crystal  space group  functional  remark  enthalpy of formation [eV atom⁻¹]  measured
NbAu7  Fm-3m  DFT-LDA  doubtful: it includes the strain energy of another functional's geometry  0.15  -
La4RhAg3  Pmm2  BEEF-vdW  -  -0.39  -
Ta2W3Mo2  R-3m  hybrid DFT (HSE06)  -  -0.14  -
SrAuBi  I41md  PET-MAD-S 1.6 (machine-learned potential)  -  -0.79  -
Ni2Ge  P-62m  MS1  doubtful: it includes the strain energy of another functional's geometry  -0.33  Ni2Ge (Pnma): formation enthalpy = -0.3804 eV/atom
CsAuHgTe2  Cmme  WC  doubtful: it includes the strain energy of another functional's geometry  -0.41  -
Gd3ZrO  P-4m2  MACE-MPA-0 (machine-learned potential)  -  -1.13  -
InAl3P3As  P3m1  MACE-MPA-0 (machine-learned potential)  -  -0.47  -
Nb5O2  I4/mmm  rVV10  -  -1.06  -
BeZn3Te4  P-4m2  SevenNet-0 (machine-learned potential)  -  -0.45  -
Ti2NbVSi4  Pmmm  DFT-LDA  -  -0.51  -
Ba2IrZnO6  Fm-3m  MS1  doubtful: it includes the strain energy of another functional's geometry  -1.82  -